Formula & Symmetry & System & Theory & Result \\
\hline
CaBi2O4 & C2/m & Sn on Bi's site & HSE06 & (+/-) CTL above the VBM 2.06 eV; (+/-) CTL below the CBM 0.86 eV \\
Ag$_{3}$InGa$_{2}$Se$_{6}$ (103) surface & I-4 & outermost layer 3 Ag, subsurface 2 Se, from the bulk band edges & HSE06 & CBM depth below vacuum 4.58 eV \\
GaAlSb$_{2}$ (01-18) surface & R3m & outermost layer GaAlSb$_{2}$, subsurface GaAlSb$_{2}$, from the bulk band edges & r2SCAN+rVV10 & ionization potential 4.84 eV \\
Ba3Al3As5 & R-3c & K on Ba's site, site 12c at 0 0 0.1 & r2SCAN+rVV10 with HSE06 band edges & acceptor ionization energy (0/-) 0.11 eV; (0/-) CTL below the CBM 1.84 eV \\
In2GeS4 & Pnma & Mg on In's site, site 4c at 0.12 0.25 0.64 & HSE06 & (+/-) CTL above the VBM 0.21 eV; (+/-) CTL below the CBM 1.09 eV \\
Eu(NO$_{3}$)$_{3}$ & P2$_{1}$/c & - & HSE06 & computed E$_{g}$ (monolayer) 2.85 eV \\
MnFe$_{3}$B$_{4}$ (010) surface & Pmm2 & outermost layer Fe$_{2}$B$_{2}$, subsurface MnFeB$_{2}$ & r2SCAN & work function φ 4.52 eV \\
magnesium hexafluorostannate (01-12) surface & R-3 & outermost layer half a layer of F, subsurface 2 F and MgSn, from the bulk band edges & HSE06 & CBM depth below vacuum 4.78 eV \\